Formula	Symmetry	Method	Cell volume per atom [Å³ per atom]
SrCaTe₄	P4/nbm	r2SCAN	33